Computed values

formula, space group, case, theory, remark, result
wurtzite gallium nitride, -, "strontium substitutional on gallium (SrGa), lowest formation energy configuration for each q", r²SCAN, not checked against measurements, "algebraically smallest eigenvalue of Pij, the elastic dipole tensor, in the +1 charge state with EF at the valence-band edge (positive if the crystal expands) 16.0 eV; intermediate principal double-force moment of the defect (elastic dipole, positive = expansive), charge +1, Fermi level at the top of the valence band 21.2 eV; highest elastic dipole principal value for the defect with charge +1, Fermi level at the top of the valence band (expansion positive) 21.2 eV"
gaseous tetrakis(dimethylamido)titanium (Ti(NMe2)4), -, "Ti atom (bonded to 4 N), single molecule in vacuum", r2SCAN on r2SCAN+rVV10 geometries, -, "Ti Bader charge (ground state) 2.03 e; Bader charge on core-ionised Ti, counting the hole's positive charge 1.75 e"
zinc-blende InP, F-43m, interstitial As, G0W0@r2SCAN + r2SCAN+rVV10 relaxation energies, a lower state may be missing; a charge may not be stable; an unsure finite-size correction; the guest may have taken a host atom's site; not converged with the cell's size; not checked against measurements, ε(2+/3+) − Ev 0.24 eV
gas-phase dissociative ionization e⁻ + CoCp → Co + Cp⁺ + 2 e⁻, -, -, r2SCAN-D4//ωB97X-D3(BJ), not checked against measurements, thermochemical threshold Eth(0 K) 11.06 eV
amorphous In-Zn-O with In:Zn = 1:1, -, "O atom (neighbours Zn at 2.06 Å (which has 4 O), Zn at 2.07 Å (5 O), In at 2.07 Å (5 O), In at 2.19 Å (5 O); 2.52 Å from the defect) at an O vacancy (charge +2; the missing O was bonded to 3 In and 1 Zn; nearest metals Zn at 2.1 Å, In at 2.4 Å, In at 2.6 Å, In at 2.7 Å and Zn at 2.8 Å), 1 eV broadening, energies calibrated against the measured ZnO peak", r2SCAN with a full core hole, such values missed their lab check; a learned potential made the glass, rising-edge energy at 0.25 Mb in the O K-edge absorption spectrum 531.66 eV; centroid energy of the O K-edge absorption spectrum between 528 and 548 eV 538.48 eV; photon energy of the 1st of 4 absorption maxima at the oxygen K edge 534.6 eV; absorption peak position E_peak at the O K edge (peak 2 of 4) 538.5 eV; oxygen K-edge NEXAFS peak position (3rd peak out of 4) 542.5 eV; O K-edge XAS peak position (4th of 4 peaks) 546.3 eV
gas-phase reaction CH3N(CH3)CH2CHNCH3 → CH3NCHCH2 + N(CH3)2, -, -, a collision-limit estimate on PBE0-D3(BJ) with Lindemann falloff, not checked against measurements, decadic logarithm of the maximum rate coefficient in s⁻¹ at 300 °C in 100 Pa of N₂ -3.7
non-crystalline SiC hydrogenated to 42 at.% H (cell formula Si₄₀C₄₄H₆₀), -, "reaction Si-CH3 + H2 → Si-H + CH4 of one molecule with one Si-CH3 bond, attack at Si in 4-fold C coordination, breaking a typical 1.88 Å bond to C, which has 3 H and 1 Si nearest neighbors and bond angles of 106°, 108° and 120° with that bond", rev-vdW-DF2 on r2SCAN+rVV10 geometries, not checked against measurements; the glass is a bond-switching model, insertion energy of the intact molecule from the gas phase to a site beside the bond in the empty glass 0.16 eV
the aqueous equilibrium [CuF2(H2O)4] ⇌ [CuF2(OH)(H2O)]⁻ + 2 H2O + H⁺, -, -, r2SCAN-D4/SMD//B3LYP-D4 with no outer waters and a literature proton hydration energy, the same calculation in ωB97M-V/SMD missed its lab check; the method's mean absolute error on like measurements is 4.0 log units, acid ionization constant (pK_a) at 25 °C 8.9
alpha-alumina, #167, "fluorine substitutional on oxygen (FO), charge 0, spin 1/2, about C2 symmetry, nucleus: Al with 6 O at 1.82 to 1.99 Å, 2.76 Å from the atom with the most spin, mean of 2 alike", HSE, this charge is never the stable one; the isotropic part lacks core polarization, isotropic hyperfine parameter a for ²⁷Al 36.9 MHz; ²⁷Al anisotropic hyperfine constant b (A∥ = a + 2b) 1.41 MHz
gaseous SnMe3(NH2), -, -, PBE0-D3(BJ), -, "shortest Sn-C bond length (center to ligand) 2.141 Å; max. Sn-C bond length (central atom to ligand) 2.152 Å; d(Sn-N), centre to ligand 2.046 Å; IAO charge on the central Sn 1.30 e; Bader charge of the central Sn atom 1.75 e"
freestanding monolayer h-BN with Al substituted at the B site, -, -, r2SCAN+rVV10 + spin-orbit coupling, such values missed their lab check, ε(−/0) − Ev 4.06 eV; vacuum-aligned ε(0/-1) -1.98 eV
gas-phase reaction AlEt2Cl + NH3 → AlEt2(NH2) + HCl, -, -, ωB97M-V//PBE0-D3(BJ) in PySCF, not checked against measurements, enthalpy of reaction at 298 K 72.5 kJ mol⁻¹
the gas-phase dissociative ionization e⁻ + NEt2 → CH3CHNCH2CH3⁺ + H + 2 e⁻, -, parent molecule: diethylaminyl radical, PBE0-D3(BJ)//ωB97X-D3(BJ), not checked against measurements, thermochemical threshold Eth(0 K) 9.71 eV
amorphous InGaZnO4 (cooled at 270 K/ps), -, "In atom (neighbours O at 2.10, 2.11, 2.12 and 2.27 Å; nearest metal In at 2.92 Å; 1.49 Å from the defect) at an O vacancy (charge +1; the missing O was bonded to 3 In and 1 Ga; nearest metals In at 1.5 Å, In at 2.1 Å, In at 2.4 Å, Ga at 2.8 Å and In at 3.6 Å)", HSE06 on r2SCAN geometries, not checked against measurements; a learned potential made the glass; this method's Ga and In couplings were 30 to 70% too small in two measured radicals; the isotropic part lacks core polarization; this form is never the stable one in HSE06, isotropic hyperfine constant A_iso of ¹¹⁵In 1176 MHz; smallest-magnitude principal value of the ¹¹⁵In hyperfine tensor 1141 MHz; principal ¹¹⁵In hyperfine coupling constant of intermediate magnitude 1150 MHz; A_max(¹¹⁵In) (hyperfine principal value of largest magnitude) 1238 MHz
gas-phase reaction Ru(C2H5)Cp(CO)2 + B(OH)(OSiH3)2 → Ru(OB(OSiH3)2)Cp(CO)2 + C2H6, -, second reactant: a molecular model of boron's hydroxyl; surface modeled: silica, ωB97X-D3(BJ), -, "reacting Ru-C bond length in reactant 1 2.13 Å; Mayer bond order of the first reactant's reacting ruthenium–carbon bond 0.91; Hirshfeld charge of Ru in the first reactant 0.33 e; H–O bond length (reacting bond, second reactant) 0.96 Å; Mayer bond order of the second reactant's reacting hydrogen–oxygen bond 0.91"
beta-silicon nitride, -, "oxygen substitutional on nitrogen (ON), lowest formation energy configuration for each q", r²SCAN, a doubtful state; not checked against measurements, ε(−/+) − Ev 3.32 eV; pressure coefficient of the (+1/-1) charge transition level with respect to the valence band edge 9 meV/GPa; rate of change with pressure of EC − ET for the (+1/-1) level 5 meV/GPa